Crystal  Symmetry  Functional  Volume [Å^3/atom]
Pa3Sb4 (protactinium antimonide)  I-43d, No. 220  r2SCAN  27.9